First-principles data

crystal	symmetry	method	remark	energy of mixing from IrPb and IrGe in the P63/mmc structure [meV/atom]
Ir₂PbGe	P6̄m2	WC	doubtful: it includes the strain energy of another functional's geometry	66.81